Computed values

cyclo[CH2CH2CH2CH2CH2CH] adsorbed on Mo/Si-terminated tetragonal MoSi2(110) by RPBE//rev-vdW-DF2 (remark: the same calculation in rev-vdW-DF2 missed its lab check) => formation energy (against CH4(g) and H2(g)) 5.82 eV
SiCH3/Ni(111) adsorption system by RPBE//rev-vdW-DF2 (remark: the same calculation in rev-vdW-DF2 missed its lab check) => formation energy (against CH4(g), SiH4(g) and H2(g)) -0.57 eV
SiHI2 adsorbed on Si-terminated C49-TiSi2(021) (axes a < c < b) by optB88-vdW//rev-vdW-DF2 (remark: the same calculation in rev-vdW-DF2 missed its lab check; the surface itself rearranges; some starts fell apart, so it may be short-lived) => formation energy (against HI(g), SiH4(g) and H2(g)) -2.65 eV
Mo(NH2)(HF)F3 adsorbed on Mo/N-terminated β-Mo2N(001) by RPBE//rev-vdW-DF2 (remark: the same calculation in rev-vdW-DF2 missed its lab check) => formation energy (against Mo(s), HF(g), NH3(g) and H2(g)) -3.66 eV